First-principles data

- BaSiF6 in #166: PBEsol lowest zone-center optical phonon frequency (negative if imaginary) 21.88 1/cm, ε∞ (isotropic average) 2.282, long-wavelength refractive index n∞ averaged over polarisation directions 1.511, ne − no 0.030